Crystal & Case & Theory & Remark & Eb of the pristine domain wall (same wall area) [eV] \\
\hline
180° domain wall on (010) in ferroelectric orthorhombic Pca2_1 HfO₂ with Si substituted for Hf at the wall & with the tetragonal pattern reversed and the polar layers in register, which is locally Pbca, at -2% biaxial strain across the polar axis, charge 0, defect at (0, 0, 0) of the non-polar parent's cell, one defect per 52 Å² of wall, wall moving with oxygen crossing the cation plane & r2SCAN on r2SCAN+rVV10 geometries & not checked against measurements & 0.758 \\